Simulation summary

MgTiWO6 in P3 | r²SCAN | formation energy -2.78 eV per atom
Ba3Mn3Hg2As3 in P4/nmm | r²SCAN | formation energy -0.83 eV per atom